Simulation summary

In3Ru (P4_2/mnm) (+0.8% uniaxial strain along [110]) was studied in vdW-DF, where its energy relative to the unstrained cell equals 0.493 meV/atom and its uniaxial stress, positive in tension equals 0.812 GPa.
SnPbSSe (R-3m) (-2% biaxial strain in the (0001) plane) was studied in PBEsol, where its energy relative to the unstrained cell equals 5.265 meV/atom and its mean in-plane stress, positive in tension equals -1.645 GPa.
Within r2SCAN+rVV10, GaAlTeS (P3m1) (-2.4% biaxial strain in the (0001) plane) is found to have an energy relative to the unstrained cell of 11.40 meV/atom and a mean in-plane stress, positive in tension of -2.989 GPa.
Within PET-MAD-S 1.6 (machine-learned potential), SnNi3 (I4/mmm) (-3% biaxial strain in the (110) plane) is found to have an energy relative to the unstrained cell of 19.36 meV/atom and a mean in-plane stress, positive in tension of -8.098 GPa.
Within OFR2, beta-cristobalite SiO2 (I-42d) (+3% biaxial strain in the (100) plane) is found to have an energy relative to the unstrained cell of 7.668 meV/atom and a mean in-plane stress, positive in tension of 3.017 GPa.
Within r²SCAN, Zn3Mg2S3Te2 (R3m) (+2% uniaxial strain along [1-100], other dimensions held) is found to have an energy relative to the unstrained cell of 2.811 meV/atom and a uniaxial stress, positive in tension of 1.818 GPa.
Al2Ru (I4/mmm) (+2.25% uniaxial strain along [001], other dimensions held) was studied in PET-OMAD-S (machine-learned potential), where its energy relative to the unstrained cell equals 5.123 meV/atom and its uniaxial stress, positive in tension equals 5.170 GPa.
Ga2Te3 (I41md) (+1.5% biaxial strain in the (001) plane) was studied in PET-MAD-S 1.6 (machine-learned potential), where its energy relative to the unstrained cell equals 2.856 meV/atom and its mean in-plane stress, positive in tension equals 0.839 GPa.
Ca3SiO (Imma) (-1.2% uniaxial strain along [010]) was studied in r²SCAN, where its energy relative to the unstrained cell equals 1.210 meV/atom and its uniaxial stress, positive in tension equals -1.576 GPa.
ordered Si0.5Ge0.125Sn0.375 (P2) (+1.2% uniaxial strain along [001]) was studied in HSE12s, where its energy relative to the unstrained cell equals 1.043 meV/atom and its uniaxial stress, positive in tension equals 1.101 GPa.
Within r²SCAN, TiCsO6Cl (P312) (+2.4% biaxial strain in the (0001) plane, other dimensions held) is found to have an energy relative to the unstrained cell of 13.77 meV/atom and a mean in-plane stress, positive in tension of 5.694 GPa.
wurtzite-kesterite CZSiS (+1% uniaxial strain along [100]) was studied in PET-OMat-S (machine-learned potential), where its energy relative to the unstrained cell equals 0.718 meV/atom and its uniaxial stress, positive in tension equals 1.298 GPa.
AgC2N3 (Pnma) (-3% uniaxial strain along [001], other dimensions held) was studied in r²SCAN, where its energy relative to the unstrained cell equals 0.851 meV/atom and its uniaxial stress, positive in tension equals -0.640 GPa.
fluorite-type PtAl2 (Fm-3m) (+2.4% uniaxial strain along [111]) was studied in MEAM (force field), where its energy relative to the unstrained cell equals 6.696 meV/atom and its uniaxial stress, positive in tension equals 4.871 GPa.
Hf3TiIr4 (Imm2) (-1.5% biaxial strain in the (100) plane) was studied in MACE-MPA-0 (machine-learned potential), where its energy relative to the unstrained cell equals 6.703 meV/atom and its mean in-plane stress, positive in tension equals -3.833 GPa.
ordered BeS0.5Se0.5 (P-4m2) (+1.6% uniaxial strain along [110], other dimensions held) was studied in PBEsol+D3(BJ), where its energy relative to the unstrained cell equals 1.600 meV/atom and its uniaxial stress, positive in tension equals 2.359 GPa.